First-principles data

We ran HSE06+D3 on C2Cl4 [P21/c] (pressurized to 2 GPa) and found that its computed energy band gap is 4.68 eV. We ran HSE06 on rock-salt CdTe [Fm-3m] (+1.5% biaxial strain in the (110) plane) and found that its computed energy band gap is 0.00 eV. When unstrained CdTe (F-43m) is measured, the band gap is 1.45 eV (298 K). When Sn4CdS2Te3 [I4/mmm] is calculated with r2SCAN, the computed energy band gap is 0.00 eV. We ran LDA on CaFe2C2 [I4/mmm] and found that its computed energy band gap is 0.00 eV. When AlTi2N [P63/mmc] (biaxially strained by +1.5% in the (11-20) plane) is calculated with BLYP, the computed energy band gap is 0.00 eV. Experiment gives unstrained AlTi2N (MAX phase, P63/mmc) a band gap of 0 eV (a metal, no gap). When Pb2Te3 [C2/c] is calculated with mTASK, the computed energy band gap is 0.95 eV. When C2Cl4N3P [Cmcm] (at 2 GPa) is calculated with LC-ωPBE, the computed energy band gap is 10.79 eV. When NiGe2SeTe2 [I4/mmm] is calculated with HSE06 (remark: not the ground state; doubtful), the computed energy band gap is 0.00 eV. When PdO2F2 [P-1] (biaxially strained by +0.8% in the (100) plane) is calculated with rev-vdW-DF2, the computed energy band gap is 0.90 eV. We ran HSE06 on NbScCa2O6 [Fm-3m] and found that its computed energy band gap is 4.34 eV. We ran r2SCAN on Cu7Nb [Fm-3m] (keeping the NbCo7 lattice) and found that its computed energy band gap is 0.00 eV. We ran HSE06 on CuAgCa2S2F2 [P-4m2] and found that its computed energy band gap is 2.49 eV.